compound & space group & case & functional & remark & result \\
\hline
In-Ga-Zn oxide (amorphous, 2:2:1 metal atomic ratio) & - & O atom (bonded to 2 In and 1 Ga at 1.83 to 2.24 Å), defect-free, quenched sample 2 & r2SCAN with semicore states & such values missed their lab check; a learned potential made the glass; the sign means little, as η is near 1 & quadrupole coupling C_Q of ¹⁷O 3.71 MHz \\
polar o-phase (Pca21) Hf$_{0.5}$Zr$_{0.5}$O$_2$ (101) film with 12 layers of metal ions and vacuum on both sides & - & polar axis c, Hf and Zr in alternate planes, 1×2 cell, with 1 × (O²⁻ added on the positive face and O²⁻ taken off on the negative face) per 74 Å² cell & r2SCAN+rVV10 & not checked against measurements & spacing between cation layers 7 and 8 (counted from the polarization's positive face) 1.810 Å; spacing between cation layers 8 and 9 (counted from the polarization's positive face) 1.824 Å; spacing between cation layers 9 and 10 (counted from the polarization's positive face) 1.809 Å; spacing between cation layers 10 and 11 (counted from the polarization's positive face) 1.882 Å; spacing between cation layers 11 and 12 (counted from the polarization's positive face) 1.670 Å \\
OH-terminated amorphous SiO$_2$ (4.1 OH nm⁻²) & - & MoCl5 adsorbed on a full inhibitor layer of pinacolborane (bound by HBpin + H* → BC6H12O2* + H2; 2.8 per nm²), 1.45 nm² cell & transition-state theory on r2SCAN+rVV10 & not checked against measurements; one patch of a glass that a learned potential made; the reference layer relaxed to a lower form; the slab has a lower form; with estimated vibrations & Arrhenius activation energy of molecular desorption (400 °C) 0.48 eV; log10 of the prefactor of molecular desorption in s⁻¹ (400 °C) 16.5; log10 of the rate constant of molecular desorption in s⁻¹ (250 °C) 11.9; log10 of the rate constant of molecular desorption in s⁻¹ (400 °C) 13.0 \\
gas-phase addition reaction Ir[MeC(NMe)2](CO)$_2$ + HCl → IrH[MeC(NMe)2]Cl(CO)$_2$ & - & Me-amd: N,N'-dimethylacetamidinate & r2SCAN-D4//ωB97X-D3(BJ) & the same calculation in ωB97M-V missed its lab check on activation energies & activation enthalpy at 298 K (from separated reactants, singlet path) 23.0 kJ/mol \\
amorphous Al$_2$O$_3$ surface with an F coverage of 7.2 nm⁻² & - & ligand transfer F* + SiCl3(CH3) → Cl* + SiFCl2(CH3), which hands Cl to a top Al atom (originally bonded to 2 O and 2 F), 1.11 nm² cell & r2SCAN+rVV10 & one patch of a glass that a learned potential made; the surface is metastable, as it has a lower form & Bader charge of the reacting Al atom at the transition state 2.60 e; Bader charge of the reacting F atom at the transition state -0.89 e; Bader charge of the reacting Si atom at the transition state 2.97 e; Bader charge of the reacting Cl atom at the transition state -0.78 e \\
Mo(CH3NCH2)(N(CH3)2)3 adsorbed on Mo(110) & - & - & RPBE//rev-vdW-DF2 & the same calculation in rev-vdW-DF2 missed its lab check & formation energy (against Mo(s), CH4(g), NH3(g) and H2(g)) 9.92 eV \\
amorphous Si2N2O & - & one He atom, at one cell's bottleneck, in a ring of 7 Si, 6 N and 1 O atoms, centred 1.91 Å from the nearest atom of the undisturbed glass, closest contact He to O 2.04 Å & r2SCAN+rVV10 & a learned potential made the glass & length of the hop over the barrier 2.6 Å; largest net move of an atom of the glass in the hop over the barrier 0.0 Å; barrier of that single hop from its shallower side (at coarser settings) 0.30 eV; barrier of that single hop from its deeper side (at coarser settings) 0.63 eV \\
polar orthorhombic (Pca21) ZrO2 with Mg on 3.12% of the cation sites and compensating vacancies on 1.56% of the O sites & - & (001) film at -3% biaxial strain, one quasi-random Zr31MgO63 cell, uniform polarization reversal with the polar and spacer layers swapping roles & LDA & the same calculation in r2SCAN+rVV10 missed its lab check; real films switch at far lower fields & intrinsic coercive field from the path's steepest slope (forward) 14.3 MV/cm; intrinsic coercive field from the path's steepest slope (backward) 11.2 MV/cm \\
gaseous SnMe3(CF3) & - & name: trimethyl(trifluoromethyl)tin & ωB97M-V without VV10//ωB97X-D3(BJ) & not checked against measurements & mean static electronic polarizability 13.8 Å³ \\
gas-phase ion-pair dissociation e⁻ + GaOCl → GaO⁺ + Cl⁻ + e⁻ & - & - & ωB97M-V//ωB97X-D3(BJ) & not checked against measurements; unsure, as CCSD(T) disagrees & thermochemical threshold energy at 0 K 9.83 eV \\
H$_3$PO$_4$-mediated hydrolytic B-O cleavage of BF$_2$-OSi(OH)$_3$ (a cluster representing borosilicate glass) in water & - & 3 further explicit waters, etchant at 1 mol/L, associative path & PBE0-D3(BJ)/SMD//B3LYP-D4 & this method missed its lab check; in ωB97M-V/SMD it lies below a neighboring minimum, so is no barrier from that side & Gibbs energy of the second transition state relative to the separated reactants (2 H transfers, 25 °C) -23.2 kJ/mol \\
gas-phase EI fragmentation MoO$_2$S + e⁻ → [MoO$_2$]⁺ + S + 2e⁻ & - & - & PBE0-D3(BJ)//ωB97X-D3(BJ) & not checked against measurements & thermochemical threshold energy at 0 K 12.83 eV \\
HN(CH3)2 adsorbed on Si-terminated Mo3Si(110) & - & - & r2SCAN+rVV10//rev-vdW-DF2 & the same calculation in rev-vdW-DF2 missed its lab check & adsorption energy (negative if bound) -1.30 eV; formation energy (against CH4(g), NH3(g) and H2(g)) 0.81 eV \\
MnP-type IrSi & - & r2SCAN structure, axes b < a < c & HSE06 + Boltzmann transport with a constant relaxation time & the same calculation in r2SCAN missed its lab check on Hall coefficients for a constant mean free path; the lattice has imaginary phonons at 295 K in one or more functionals; so anisotropic that a polycrystal's value can lie far from the mean & ordinary weak-field Hall coefficient at 295 K (negative if electron-like) (field along a) 5.44 ×10⁻¹⁰ m³/C; ordinary weak-field Hall coefficient at 295 K (negative if electron-like) (field along b) 4.48 ×10⁻¹⁰ m³/C; ordinary weak-field Hall coefficient at 295 K (negative if electron-like) (field along c) 3.97 ×10⁻¹⁰ m³/C; ordinary weak-field Hall coefficient at 295 K (negative if electron-like) (averaged over directions) 4.63 ×10⁻¹⁰ m³/C \\
hydroxylated ($\bar{1}$11) surface of monoclinic ZrO$_2$ with 4.5 bridging OH groups per nm² & - & O atom (in CHO2; bonded to C, and to Zr of the surface; one of 2 alike) of reacted HCOOH (split into CHO2 (on Zr) and H (on O)), coverage 0.75 per nm² & HSE06 ΔSCF on r2SCAN+rVV10 geometries & not checked against measurements; other products may be lower & core-level O 1s binding-energy shift (relative to O bonded to C in gaseous HCOOH) -1.75 eV \\
Ru(0001), with a quarter layer of O in hcp hollows (2×2) & - & O atom (bonded to C, and to Ru of the surface; one of 3 alike) of intact adsorbed tricarbonyl(1,3-cyclohexadiene)ruthenium, coverage 0.99 per nm² & PBEsol ΔSCF on r2SCAN+rVV10 geometries & not checked against measurements & core-level O 1s binding-energy shift (relative to O bonded to C in gaseous Ru(chd)(CO)3, after adding the adsorbate-free surface's work function) -2.66 eV \\
O-covered Al(100) at a coverage of 9.4 O atoms/nm², starting from the clean surface & - & 1.27 nm² cell & RPBE//r2SCAN+rVV10 & a rebuilt layer, which a real surface needn't reach; r2SCAN+rVV10 missed its lab check on level shifts & work function 3.67 eV; change in work function from the unmodified surface -0.57 eV \\
heavily doped Si (Fd-3m) with Ga substituting for 0.781% of the host atoms (3.9×10²⁰ cm⁻³) & - & periodic array of neutral dopants, at the undoped r2SCAN lattice, no spin-orbit coupling & LAK on r2SCAN geometries & the same calculation in HSE06 missed its lab check & theoretical change in the band gap on doping (between the host-like band edges) -0.062 eV \\
zinc-blende Ge$_{0.5}$Si$_{0.5}$ & - & Mn$_\text{Ge}$, ordered model, neutral, 3 unpaired electrons & r²SCAN & rough, as its electronic state depends on the k-points & displacement of Mn from the lattice site 0.05 Å \\
oxygen interstitial in a TiN(111)/amorphous HfO$_2$/TiN(111) sandwich with 5.2 additional oxygen atoms per nm² & - & 2.5 Å inside the electrode from interface 1, 8.6×10¹³ per cm² & r²SCAN & one site in one model; only metastable here & length of the O atom's shortest bond, to Ti 1.88 Å; Bader charge of the O atom -1.21 e \\
h-BN-like AlN with 41.7% Y substitution on the cation sublattice, layers constrained to be planar & - & stress-free, one quasi-random Al28Y20N48 cell & HSE06 on r2SCAN+rVV10 geometries & this method missed its lab check & theoretical band gap (counting any defect levels) 2.40 eV \\
Al(acac)Cl adsorbed on Al-terminated θ-CuAl2(001) & - & acac: acetylacetonate & r2SCAN+rVV10//rev-vdW-DF2 & the same calculation in rev-vdW-DF2 missed its lab check; the surface itself rearranges & formation energy (against Al(s), CH4(g), H2O(g), HCl(g) and H2(g)) 1.10 eV \\
the aqueous cleavage of the In-As bond of InCl2(H2O)-AsH2 (a cluster model of InAs) by HCl & - & 3 further explicit waters, etchant at 1 mol/L, its parts already together, a path on which the metal first binds the new group & ωB97M-V/SMD//B3LYP-D4 & this method missed its lab check; the metal has fewer neighbors than in many solids, so may react far more easily than its film; the metal may hold too few waters; ωB97M-V's barriers on metals are below measured ones & Gibbs energy barrier at 25 °C (largest rise from the reactants or any minimum reached first) 51.0 kJ/mol; log10 of the Eyring rate per bond in s⁻¹ (25 °C, 1 mol/L of preassociated etchant) 3.9 \\
chlorine interstitial (Cl_i) in a-In-Ga-Zn-O with In:Ga:Zn = 2:1:1 & - & at a site where it rests at charge -1 as a chloride ion, with Cl bonded to Zn at 2.31 Å, In at 2.71 Å, In at 2.88 Å, In at 2.98 Å, Fermi level at the conduction band minimum, against ½Cl2 & HISS & a learned potential made the glass; not checked against measurements; one site in one model & formation energy (charge -1) -2.03 eV \\
single gas-phase pair of neutral Zr and Rh atoms & - & lowest electronic state found, spin-unrestricted & scalar-relativistic MP2 & unlike r2SCAN's & net number of unpaired spins (0.45 Å apart) 1; net number of unpaired spins (0.5 Å apart) 1 \\
hexagonal InN & P6$_3$mc & edge-type threading dislocation, Burgers vector 1/3⟨11-20⟩, line along [0001], glide plane (1-100), core structure: 4 ring, dipole array with cores 20 Å apart & HSE06 on r2SCAN geometries & the same calculation in r2SCAN missed its lab check; the cell has little or no gap, so it may not be converged & core energy above that of the lowest structure in r2SCAN 0.066 eV/Å \\
cubic BAs & F-43m & C on As's site next to interstitial H, in its lowest form at each charge & HSE06 & not checked against measurements & change in formation energy at a hydrostatic volume change of -1.5% (charge 0) -119 meV; change in formation energy at a hydrostatic volume change of +1.5% (charge 0) 114 meV; change in formation energy at -2% biaxial strain in the (001) plane in the most favourable orientation (charge 0) -252 meV; change in formation energy at +2% biaxial strain in the (001) plane in the most favourable orientation (charge 0) 220 meV; change in formation energy at -1% strain under uniaxial stress along [110] in the most favourable orientation (charge 0) -104 meV; change in formation energy at +1% strain under uniaxial stress along [110] in the most favourable orientation (charge 0) 11 meV \\
a free-standing (101) film of 8 cation layers cut from polar orthorhombic (Pca21) HfO2 & - & polar axis c, with 1 × (NH2⁻ added on the positive face and H⁺ added on the negative face) per 36 Å² cell & HSE06 on r2SCAN+rVV10 geometries & not checked against measurements; sensitive to the arrangement of H & vacuum level at the polarization's positive face minus that at its negative face 0.44 eV; change in ionisation energy from the bare film (from the bulk band edge, mean of both faces) -0.48 eV \\
RhCl on the (111) surface of rhodium precovered with 9.9 oxygen atoms per nm² & - & 1.01 nm² cell & RPBE//rev-vdW-DF2 & the same calculation in rev-vdW-DF2 missed its lab check on clean surfaces; the layer rearranges into a higher form than its reference, and a lower one may exist; the search may have missed a lower arrangement of the layer & formation energy (against Rh(s), HCl(g) and H2(g)) 1.44 eV; change in adsorption energy from the clean surface (positive if weaker) 0.91 eV \\
HfAl & Cmcm & Hf-Al divacancy & RPBE + transition-state theory with r2SCAN vibrations & the same calculation in r2SCAN missed its lab check on diffusion in compounds; a lower path may exist & log10 of the defect's own diffusion coefficient in cm²/s at 300 °C (along b) -20.2 \\
C11b WSi$_2$ (114)[1$\bar{1}$0] symmetric tilt grain boundary containing interstitial H & - & one solute atom per 0.82 nm² & PBEsol & not checked against measurements & segregation energy from an interstitial site in bulk WSi2 (negative if bound) (most stable site) -1.04 eV \\
CH$_3$CH* + O* → CH$_2$CH* + OH* step on the (111) surface of Cu & - & - & r2SCAN+rVV10//rev-vdW-DF2 & not checked against measurements & reaction energy (each species adsorbed separately) -0.52 eV \\